Simulation summary

PET-OMat-S (machine-learned potential) run on Ti3NbNi2 [P4/mmm] finished: wavenumber of the lowest-lying optical phonon at the Brillouin zone centre (negative if imaginary) = 89.76 cm^-1
GGA-PBEsol run on FePdSe4 [P21/c] finished: wavenumber of the lowest-lying optical phonon at the Brillouin zone centre (negative if imaginary) = 85.18 cm^-1
PET-OMat-S (machine-learned potential) run on SrPd3Cu2 [P6/mmm] finished: wavenumber of the lowest-lying optical phonon at the Brillouin zone centre (negative if imaginary) = 59.68 cm^-1
PET-MAD-S 1.6+D3(BJ) (machine-learned potential) run on CaBi2S4 [R-3m] finished: wavenumber of the lowest-lying optical phonon at the Brillouin zone centre (negative if imaginary) = 32.96 cm^-1
SevenNet-l3i5 (machine-learned potential) run on Zr5Ru4Co [P4/mmm] finished: wavenumber of the lowest-lying optical phonon at the Brillouin zone centre (negative if imaginary) = 31.04 cm^-1
GGA-PBEsol run on LuTaO4 [I41/amd] finished: wavenumber of the lowest-lying optical phonon at the Brillouin zone centre (negative if imaginary) = 65.32 cm^-1, strong-absorption onset (α = 10 μm⁻¹) = 5.219 eV, power reflection coefficient at 589 nm = 13.70 %, RI at 589 nm = 2.175, k (589 nm) = 0.000, RI at 193 nm = 2.622
PET-OMAD-S (machine-learned potential) run on zinc silicon nitride (ZnSiN2) [R-3m] finished: wavenumber of the lowest-lying optical phonon at the Brillouin zone centre (negative if imaginary) = -62.60 cm^-1
rigid-ion Morse (force field) run on Ca2Ti2SnO8 [C2/m] finished: wavenumber of the lowest-lying optical phonon at the Brillouin zone centre (negative if imaginary) = 117.6 cm^-1